We ran Boltzmann equation in PET-MAD, on a structure that the potential relaxed and DFT didn't on 2H-TaNaS2 (temperature: 300) and found that its coherence fraction κ_C/κ_L at 300 K (MLIP, BTE) is 1 %, its four-phonon scattering fraction for heat-carrying phonons at 300 K (BTE, MLIP) is 15 % and its thermal-conductivity-weighted median phonon mean free path at 300 K from the BTE with a machine-learning interatomic potential is 56.8 nm.